First-principles data

SrBaS2O8 [No. 164] | r²SCAN | average volume per atom 17.0 Å^3/atom
BiCd2YO6 [No. 146] | GW (G₀W₀@HSE06) | calculated electronic band gap 3.21 eV
AuAgCs2Te2 [No. 187] | HSE06 | calculated electronic band gap 0.15 eV
Ga3PAsSb [No. 8] | r²SCAN | formation energy from the elements -0.34 eV atom⁻¹
Li3PSe4 [No. 31], 1.5 GPa | GW (G₀W₀@HSE06) | calculated electronic band gap 3.74 eV
CuMoHf [No. 129] | r²SCAN | formation energy from the elements -0.16 eV atom⁻¹
Cu4TiAgPt4 [No. 47] | r²SCAN | lattice constant a 2.822 angstrom | b 3.568 angstrom | c lattice constant 13.91 angstrom | D_calc 14.12 g cm⁻³ | average nearest-neighbor distance 2.653 angstrom | minimum distance from Pt to its nearest neighbors 2.630 angstrom
Rb5KSOTe [P4mm] | r²SCAN (remark: doubtful) | hole conductivity effective mass (directional harmonic mean) 2.534 m_0